Task: estimate the TASK result for Fe on Ga's site near the interface of amorphous Al2O3 on amorphous InGa3Zn2O8 (0.4 Å into the amorphous InGa3Zn2O8 from interface 1, at a site bonded to 4 O) (remark: one site in one model; shallow levels aren't counted; includes a wider rearrangement of the stack).
Answer: q(E$_F$ = E$_{VBM}$), a-InGa$_3$Zn$_2$O$_8$ 3 e and equilibrium charge state at E$_F$ = E$_C$ in a-InGa$_3$Zn$_2$O$_8$ 0.00 e

Task: estimate the HSE result for In substituting for Hf near the a-HfO$_2$/a-InGa$_3$Zn$_2$O$_8$ interface (a-HfO$_2$ side, 1.4 Å from interface 2, site with 6 O nearest neighbors) (remark: one site in one model; shallow levels aren't counted).
Answer: q(E$_F$ = E$_{VBM}$), a-InGa$_3$Zn$_2$O$_8$ 1 e and equilibrium charge state at E$_F$ = E$_C$ in a-InGa$_3$Zn$_2$O$_8$ -1 e